First-principles data

## Ta2W2O11 [C2]
r2SCAN+U, of the electrons alone, at long wavelengths results
birefringence: 0.111
refractive index: 2.207

## HfIr3H [R3m]
r2SCAN results
volume: 12.9 Å³/atom

## beta-NaFeO2-type CdGeN2
r2SCANh results
theoretical least direct gap: 2.18 eV
theoretical band gap with spin-orbit coupling: 2.18 eV
density: 6.80 g/cm³
energy above competing phases: -3 meV/atom

## Co17Al15 [P4/mmm]
r2SCAN results
bulk modulus: 182 GPa

## PtTi3O8 [P-421m]
r2SCAN+U results
theoretical band gap: 1.00 eV

## ScMg4Ag3In2 [P4/mmm]
r2SCAN results
shear modulus: 30 GPa
Young's modulus: 78 GPa

## RuOsGa2Al2 [P4/mmm]
r2SCAN results
bulk modulus: 196 GPa

## half-Heusler ZrCoBi
AMSET without the carriers' screening of phonons (r2SCAN's bands fitted to HSE06's, with spin-orbit coupling) results
share of polar phonons in the pure crystal's scattering of holes at 900 K: 90 %
ratio of the best axis's peak power factor with holes at 900 K by AMSET to the worst axis's at that doping: 1.0
peak power factor with holes at 900 K by AMSET along the best axis: 58.4 μW/(cm K²)
conductivity with 10¹⁹ holes per cm³ at 900 K by AMSET: 25 S/cm
mobility with 10¹⁹ holes per cm³ at 900 K by AMSET: 15 cm²/(V s)

## Ag3Au3In (1 1 0) surface [Imm2]
r2SCAN results
work function: 4.56 eV

## Na2CaNb4O8 [P-62m]
HSE06 results
net magnetic moment: 0.00 μB/atom

## (BF3)(SOF2)(CF4)2 [P1]
r2SCAN+D4 results
net magnetic moment: 0.00 μB/atom

## HfW2N4 [Pnnm], temperature: 300
Boltzmann equation in PET-MAD, on a structure that the potential relaxed and DFT didn't results
share of the lattice thermal conductivity that is tunnelling between modes at 300 K by the Boltzmann equation in a learned potential: 0.44 %
share of the heat-carrying phonons' scattering that is by four-phonon collisions at 300 K by the Boltzmann equation in a learned potential: 5.5 %
free path beyond which half of the heat is carried at 300 K by the Boltzmann equation in a learned potential: 64.8 nm
lattice thermal conductivity along a at 300 K by the Boltzmann equation in a learned potential: 15.91 W/(m K)
lattice thermal conductivity along b at 300 K by the Boltzmann equation in a learned potential: 30.22 W/(m K)
lattice thermal conductivity along c at 300 K by the Boltzmann equation in a learned potential: 55.09 W/(m K)

## Mg2ZrSnO6 [R3]
r2SCAN results
density: 5.15 g/cm³
energy above competing phases: 64 meV/atom
cohesive energy: 5.76 eV/atom

## CuMgS2 (0001) surface [R3m]
r2SCAN results
surface energy: 0.55 J/m2

## CaAs2O6 (10-10) surface [P63/mcm]
r2SCAN results
surface energy: 1.09 J/m2

## Ru2AlSi [Fm-3m], (331) surface
r2SCAN results
work function: 4.57 eV

## Sb4Te5 [P-3m1]
vdW-DF-cx results
formation energy: -0.04 eV/atom

## CaYFeO4 [Cmc21], gap: G0W0, wavelength: 193, thickness: 500
r2SCAN+U with independent particles and G0W0's gap, at long wavelengths results
long-wave refractive index by independent particles: 2.11
long-wave birefringence by independent particles: 0.054

## Tb2Fe3Al (10-10) surface [P63/mmc]
r2SCAN results
work function: 3.04 eV

## Nd2GeSe [P4/mmm]
r2SCAN with the coupling to phonons results
Sommerfeld coefficient γ in r2SCAN: 2.21 mJ/(mol K²)

## Ca2OBr2 [Ibam]
r2SCAN results
density-of-states mass of the electrons: 0.72 mₑ
density-of-states mass of the holes: 5.15 mₑ
electrons' least distance to the next band, among the states near their edge: 1.15 eV
electron mass in the lightest direction: 0.47 mₑ
electron mass in the heaviest direction: 0.93 mₑ
distance from the electrons' edge to the other spin's: 0.00 eV

## TiRuTe [F-43m]
r2SCAN results
electronic permittivity by r2SCAN: 17.11

## ZnI2 [Ibam], (110) surface
r2SCAN+rVV10 results
surface energy: 0.10 J/m2

## LuCu6Ta7O22 [C2]
r2SCAN+U results
density: 8.41 g/cm³
energy above competing phases: 66 meV/atom